Calculated properties

| compound | theory | relative energy of the doublet state with respect to the quartet [kJ mol⁻¹] |
|---|---|---|
| gaseous Ru(OH)F4 | r2SCAN-D4//ωB97X-D3(BJ) | 39.9 |